{"compound": "FeO2Zn", "space_group": "No. 26", "method": "r²SCAN+U", "density [g/cm3]": 5.22, "energy relative to competing phases [meV atom⁻¹]": 44}
{"compound": "hexagonal BaAl2O4", "space_group": "P63", "method": "r2SCAN", "density [g/cm3]": 4.07, "energy relative to competing phases [meV atom⁻¹]": -23, "cohesive energy per atom [eV/atom]": 6.27}
{"compound": "BiSe3Sn", "space_group": "No. 160", "method": "r²SCAN+rVV10", "density [g/cm3]": 6.85, "energy relative to competing phases [meV atom⁻¹]": 57, "cohesive energy per atom [eV/atom]": 3.21, "electronic density of states at the Fermi level N(E_F) [per eV per atom]": 0.61}
{"compound": "PdPtSe2", "space_group": "No. 160", "method": "rev-vdW-DF2", "density [g/cm3]": 9.69, "electronic density of states at the Fermi level N(E_F) [per eV per atom]": 0.57}
{"compound": "MgZn3O4", "space_group": "P-43m", "method": "r2SCAN", "density [g/cm3]": 5.01, "energy relative to competing phases [meV atom⁻¹]": 37, "cohesive energy per atom [eV/atom]": 4.12}
{"compound": "SmMoO3", "space_group": "Cmcm", "method": "r²SCAN+U", "density [g/cm3]": 7.83, "energy relative to competing phases [meV atom⁻¹]": 37}
{"compound": "HfMgN2", "space_group": "No. 166", "method": "r²SCAN+rVV10", "density [g/cm3]": 8.62, "energy relative to competing phases [meV atom⁻¹]": 14, "cohesive energy per atom [eV/atom]": 6.28}
{"compound": "Li2Ba3Zr(PO4)4", "space_group": "P-1", "method": "r2SCAN", "density [g/cm3]": 3.94, "energy relative to competing phases [meV atom⁻¹]": 12, "cohesive energy per atom [eV/atom]": 5.83}
{"compound": "CO3Sc4", "space_group": "No. 166", "method": "r2SCAN", "density [g/cm3]": 4.33, "energy relative to competing phases [meV atom⁻¹]": 84, "cohesive energy per atom [eV/atom]": 6.67, "electronic density of states at the Fermi level N(E_F) [per eV per atom]": 0.24}
{"compound": "BiCuO2", "space_group": "C2/c", "method": "r²SCAN+U", "density [g/cm3]": 7.01, "energy relative to competing phases [meV atom⁻¹]": 100}
{"compound": "O4SbY", "space_group": "No. 15", "method": "r2SCAN", "density [g/cm3]": 6.13, "energy relative to competing phases [meV atom⁻¹]": 41, "cohesive energy per atom [eV/atom]": 5.59}
{"compound": "CN2Na7", "space_group": "No. 123", "method": "r2SCAN", "density [g/cm3]": 1.38, "energy relative to competing phases [meV atom⁻¹]": 70, "cohesive energy per atom [eV/atom]": 2.69, "electronic density of states at the Fermi level N(E_F) [per eV per atom]": 0.24}
{"compound": "GaN2OP", "space_group": "No. 8", "method": "r2SCAN", "density [g/cm3]": 3.85, "energy relative to competing phases [meV atom⁻¹]": 118, "cohesive energy per atom [eV/atom]": 4.72}
{"compound": "SSiZr", "space_group": "No. 129", "method": "r2SCAN", "density [g/cm3]": 4.90, "cohesive energy per atom [eV/atom]": 5.79, "electronic density of states at the Fermi level N(E_F) [per eV per atom]": 0.12, "measured": "density = 4.96 g/cm³ (tetragonal, calculated from X-ray cell)"}
{"compound": "OV", "space_group": "No. 148", "method": "r2SCAN", "density [g/cm3]": 5.40, "energy relative to competing phases [meV atom⁻¹]": 23, "cohesive energy per atom [eV/atom]": 6.00, "measured": "OV (Fm-3m): density = 5.6 g/cm³, cohesive energy = 1195 kJ/mol (heats of formation)"}
{"compound": "GeMgMn", "space_group": "No. 62", "method": "r2SCAN", "density [g/cm3]": 4.25, "cohesive energy per atom [eV/atom]": 3.15}
{"compound": "CrF5Pd", "space_group": "No. 15", "method": "r²SCAN+U", "density [g/cm3]": 4.61, "energy relative to competing phases [meV atom⁻¹]": 61}
{"compound": "NbGe2", "space_group": "P6222", "method": "r2SCAN", "density [g/cm3]": 8.15, "energy relative to competing phases [meV atom⁻¹]": -33, "cohesive energy per atom [eV/atom]": 5.06, "electronic density of states at the Fermi level N(E_F) [per eV per atom]": 0.47, "measured": "density = 8.295 g/cm³ (CrSi2 type, X-ray density)"}
{"compound": "AlNbO6Ti", "space_group": "No. 7", "method": "BEEF-vdW", "density [g/cm3]": 4.52}
{"compound": "Cu2Li3NaSn2", "space_group": "No. 160", "method": "r2SCAN", "density [g/cm3]": 5.13, "energy relative to competing phases [meV atom⁻¹]": 57, "cohesive energy per atom [eV/atom]": 2.76, "electronic density of states at the Fermi level N(E_F) [per eV per atom]": 0.29}
{"compound": "AsHgPd", "space_group": "No. 139", "method": "PBEsol", "density [g/cm3]": 11.14, "energy relative to competing phases [meV atom⁻¹]": 102, "electronic density of states at the Fermi level N(E_F) [per eV per atom]": 0.32}
{"compound": "O44Sn23", "space_group": "No. 10", "method": "r2SCAN", "density [g/cm3]": 6.40, "energy relative to competing phases [meV atom⁻¹]": 26, "cohesive energy per atom [eV/atom]": 4.80}
{"compound": "CaLiO4P", "space_group": "No. 173", "method": "r2SCAN", "density [g/cm3]": 2.91, "energy relative to competing phases [meV atom⁻¹]": 4, "cohesive energy per atom [eV/atom]": 5.55}
{"compound": "AuMnO5Tl", "space_group": "No. 55", "method": "r²SCAN+U", "density [g/cm3]": 9.14, "energy relative to competing phases [meV atom⁻¹]": 84}
{"compound": "Br3CdITeZn2", "space_group": "No. 156", "method": "r2SCAN", "density [g/cm3]": 4.88, "energy relative to competing phases [meV atom⁻¹]": 142, "cohesive energy per atom [eV/atom]": 2.17, "electronic density of states at the Fermi level N(E_F) [per eV per atom]": 0.15}
{"compound": "BrIZr", "space_group": "No. 8", "method": "r2SCAN", "density [g/cm3]": 5.58, "energy relative to competing phases [meV atom⁻¹]": 28, "cohesive energy per atom [eV/atom]": 4.00}
{"compound": "Ag2CsTaTe4", "space_group": "No. 40", "method": "r2SCAN", "density [g/cm3]": 5.78, "energy relative to competing phases [meV atom⁻¹]": -10, "cohesive energy per atom [eV/atom]": 3.50}
{"compound": "HgTe", "space_group": "P-3m1", "method": "r²SCAN+rVV10", "density [g/cm3]": 8.05, "energy relative to competing phases [meV atom⁻¹]": 97, "cohesive energy per atom [eV/atom]": 1.69, "electronic density of states at the Fermi level N(E_F) [per eV per atom]": 0.03, "measured": "HgTe (F-43m): density = 8.17 g/cm³, cohesive energy = 1.64 eV per atom"}
{"compound": "L10 CoNi", "space_group": "No. 123", "method": "r2SCAN", "density [g/cm3]": 9.19, "energy relative to competing phases [meV atom⁻¹]": 12, "cohesive energy per atom [eV/atom]": 4.70, "electronic density of states at the Fermi level N(E_F) [per eV per atom]": 0.62}
{"compound": "Be4Cu3Rh", "space_group": "No. 229", "method": "r2SCAN", "density [g/cm3]": 6.93, "energy relative to competing phases [meV atom⁻¹]": 21, "cohesive energy per atom [eV/atom]": 4.31, "electronic density of states at the Fermi level N(E_F) [per eV per atom]": 0.40}
{"compound": "HgPtTe2Cl2", "space_group": "P3121", "method": "r²SCAN+rVV10", "density [g/cm3]": 7.36, "cohesive energy per atom [eV/atom]": 3.03}
{"compound": "SrLa5BiS7", "space_group": "P1", "method": "r2SCAN", "density [g/cm3]": 5.61, "energy relative to competing phases [meV atom⁻¹]": 55, "cohesive energy per atom [eV/atom]": 5.46}